Simulation summary

tetragonal Pd2Ta3 in I4/mmm, #139
functional: r2SCAN meta-GGA
real part of the dielectric constant at a wavelength of 633 nm: 4.9
imaginary part of the relative permittivity at 633 nm: 18

monoclinic Zn2Ca2Ge in C2/m, #12
functional: r2SCAN meta-GGA
real part of the dielectric constant at a wavelength of 633 nm: 1.8
imaginary part of the relative permittivity at 633 nm: 16

tetragonal AgCu7 in P4/mmm, #123
functional: r2SCAN meta-GGA
real part of the dielectric constant at a wavelength of 633 nm: -10
imaginary part of the relative permittivity at 633 nm: 7.7

Fe3Ge in Fm-3m
functional: r2SCAN meta-GGA
real part of the dielectric constant at a wavelength of 633 nm: -5.7
imaginary part of the relative permittivity at 633 nm: 25

orthorhombic Au3CuCa2 in Fmmm, #69
functional: r2SCAN meta-GGA
real part of the dielectric constant at a wavelength of 633 nm: -7.5
imaginary part of the relative permittivity at 633 nm: 9.8

trigonal Ga3Cu8Sc in P3m1, #156
functional: r2SCAN meta-GGA
real part of the dielectric constant at a wavelength of 633 nm: -18
imaginary part of the relative permittivity at 633 nm: 24

RhZnAl4 in I41/amd
functional: r2SCAN meta-GGA
real part of the dielectric constant at a wavelength of 633 nm: -8.4
imaginary part of the relative permittivity at 633 nm: 6.8

SrPt2P2 in P4/nmm
functional: r2SCAN meta-GGA
real part of the dielectric constant at a wavelength of 633 nm: -4.9
imaginary part of the relative permittivity at 633 nm: 12

orthorhombic Tl3Ba in Cmcm, #63
functional: r2SCAN meta-GGA
real part of the dielectric constant at a wavelength of 633 nm: -11
imaginary part of the relative permittivity at 633 nm: 18

monoclinic Sn3InAg in C2/m, #12
functional: r2SCAN meta-GGA
real part of the dielectric constant at a wavelength of 633 nm: -27
imaginary part of the relative permittivity at 633 nm: 29

rhombohedral Cu3IrZr4 in R-3m, #166
functional: r2SCAN meta-GGA
real part of the dielectric constant at a wavelength of 633 nm: -6.7
imaginary part of the relative permittivity at 633 nm: 14

tetragonal RuNi2ScB in P4/mmm, #123
functional: r2SCAN meta-GGA
real part of the dielectric constant at a wavelength of 633 nm: 4.7
imaginary part of the relative permittivity at 633 nm: 33

MnBe2 in P63/mmc
functional: r2SCAN meta-GGA
real part of the dielectric constant at a wavelength of 633 nm: 0.15
imaginary part of the relative permittivity at 633 nm: 20

monoclinic Al4Zn2Hf3 in C2/m, #12
functional: r2SCAN meta-GGA
real part of the dielectric constant at a wavelength of 633 nm: 5.4
imaginary part of the relative permittivity at 633 nm: 19

rhombohedral CoBiS2 in R-3m, #166
functional: r2SCAN meta-GGA
real part of the dielectric constant at a wavelength of 633 nm: 2.2
imaginary part of the relative permittivity at 633 nm: 17

monoclinic Pt2IrGe4 in C2/m, #12
functional: r2SCAN meta-GGA
real part of the dielectric constant at a wavelength of 633 nm: 3.4
imaginary part of the relative permittivity at 633 nm: 21

monoclinic ZnIrBa3 in P2_1/m, #11
functional: r2SCAN+rVV10
real part of the dielectric constant at a wavelength of 633 nm: 1.7
imaginary part of the relative permittivity at 633 nm: 12

trigonal PdNi2Sb6 in P-31m, #162
functional: r2SCAN meta-GGA
real part of the dielectric constant at a wavelength of 633 nm: -3.4
imaginary part of the relative permittivity at 633 nm: 38

tetragonal Al7AgSr2 in P4mm, #99
functional: r2SCAN meta-GGA
real part of the dielectric constant at a wavelength of 633 nm: -1.5
imaginary part of the relative permittivity at 633 nm: 30

Ca2MgPt2Ga3 in Cm
functional: r2SCAN meta-GGA
real part of the dielectric constant at a wavelength of 633 nm: -5.9
imaginary part of the relative permittivity at 633 nm: 11

CaY3In4 in R-3m
functional: r2SCAN meta-GGA
real part of the dielectric constant at a wavelength of 633 nm: -0.30
imaginary part of the relative permittivity at 633 nm: 26

hexagonal Ga4Y3Ge2 in P-62m, #189
functional: r2SCAN meta-GGA
real part of the dielectric constant at a wavelength of 633 nm: -5.2
imaginary part of the relative permittivity at 633 nm: 26

orthorhombic Rh2SiSb in Pmc2_1, #26
functional: r2SCAN meta-GGA
real part of the dielectric constant at a wavelength of 633 nm: 15
imaginary part of the relative permittivity at 633 nm: 18

monoclinic BiPt2BaAs in P2_1/m, #11
functional: r2SCAN meta-GGA
real part of the dielectric constant at a wavelength of 633 nm: -1.4
imaginary part of the relative permittivity at 633 nm: 12

ZrTi2 in Cmcm
functional: r2SCAN meta-GGA
real part of the dielectric constant at a wavelength of 633 nm: 0.35
imaginary part of the relative permittivity at 633 nm: 27

orthorhombic AgCa in Pnma, #62
functional: r2SCAN meta-GGA
real part of the dielectric constant at a wavelength of 633 nm: -9.8
imaginary part of the relative permittivity at 633 nm: 10

Y4Ge2C in Cmce
functional: r2SCAN meta-GGA
real part of the dielectric constant at a wavelength of 633 nm: 7.7
imaginary part of the relative permittivity at 633 nm: 14

Pt7AuBi2Sb2 in I4/mmm
functional: r2SCAN meta-GGA
real part of the dielectric constant at a wavelength of 633 nm: -13
imaginary part of the relative permittivity at 633 nm: 18

orthorhombic Ag7SeS2F2 in Imm2, #44
functional: r2SCAN meta-GGA
real part of the dielectric constant at a wavelength of 633 nm: 6.6
imaginary part of the relative permittivity at 633 nm: 2.1

monoclinic Bi2Ba in C2/m, #12
functional: r2SCAN+rVV10
real part of the dielectric constant at a wavelength of 633 nm: 1.5
imaginary part of the relative permittivity at 633 nm: 14

tetragonal Pt3HfLa2Ge4 in P-4m2, #115
functional: r2SCAN meta-GGA
real part of the dielectric constant at a wavelength of 633 nm: 1.5
imaginary part of the relative permittivity at 633 nm: 20

hexagonal In6Au3Ca2 in P-62m, #189
functional: r2SCAN meta-GGA
real part of the dielectric constant at a wavelength of 633 nm: -3.7
imaginary part of the relative permittivity at 633 nm: 22